Compound  Case  Method  Remark  Result
single As vacancy near where Al₂O₃ meets the Ga-terminated (001) face of GaAs  4.7 Å into the GaAs from interface 1, the upper cation-terminated (001) face of GaAs against Al2O3, at a site bonded to 4 Ga  r2SCAN meta-GGA  one site in one model; the same calculation in HSE06 missed its lab check  Fermi level position above the GaAs VBM where the stable charge state changes between +1 and -1 0.45 eV
As substituting for Ga near the interface of HfO₂ on GaAs(110)  1.1 Å into the GaAs from interface 2, the lower (110) face of GaAs against HfO2, at a site bonded to 3 As + 1 O  HSE06 hybrid DFT  one site in one model; a metastable level; this method missed its lab check  Fermi level position above the GaAs VBM where the stable charge state changes between +2 and +1 0.26 eV; CTL (+2/+1) depth below the GaAs CBM 0.99 eV; (+2/+1) charge transition level above the VBM of amorphous HfO₂ 3.37 eV; CTL (+2/+1) depth below the a-HfO₂ CBM 2.18 eV